Crystal  Space group  Case  Theory  Result
B33 HfPt  -  -  RPA on RPBE's orbitals, for r2SCAN's lowest face  E$_{surf}$ (RPA) 1.99 J/m²
luzonite-type In$_3$GaAs$_4$  No. 215  Hg$_\text{In}$  r2SCAN+rVV10, against HSE06's band edges  acceptor level above the VBM 0.11 eV; depth of the defect's deepest level from the nearer band edge 0.11 eV
LaAu$_5$Cd  No. 119  -  r2SCAN  volume 20.5 Å³/atom
Mn4Al11  P-1  -  r2SCAN  calculated density 4.03 g cm⁻³; formation energy ΔE$_{cp}$ relative to the most competing phases 8 meV per atom; atomization energy per atom 3.72 eV per atom; density of states at the Fermi level 0.30 per eV per atom
wadeite-type Rb$_2$SnSi$_3$O$_9$  -  -  HSE06  net magnetic moment μ 0.00 μB per atom
Ti2Cr2C3  R-3m  (0001) surface, no spin  r2SCAN  WF 4.31 eV
BiNiO$_4$(100) slab  No. 109  -  r2SCAN+U+rVV10  ionization potential 7.32 eV
Cs3Ca2F7  I4/mmm  (001) surface  r2SCAN+rVV10  γ$_{surf}$ 0.23 J/m²